* methylated a-SiO2 (SiOCH model) with 2.8 Si-CH3 and 1.4 OH per nm², reaction O-H* + RuCp2 → O-Ru(C5H5)* + CpH (RuCp2 = bis(cyclopentadienyl)ruthenium) at a full inhibitor layer of butylphosphonic acid (bound by BuPO3H2 + OH* → PC4H10O3* + H2O; 0.7 per nm²), 1.45 nm² of surface per supercell: HSE06-D3(BJ)//r2SCAN+rVV10 (remark: not checked against measurements; one patch of a glass that a learned potential made; the slab may have a lower form) ΔE‡ relative to the separated reactants 1.96 eV, reaction barrier from the adsorbed state 2.81 eV, ΔETS, inhibited minus uninhibited surface, each at its best site 0.50 eV, reaction energy from the separated reactants to the adsorbed products 1.23 eV, reaction energy including product desorption, relative to the separated reactants 2.61 eV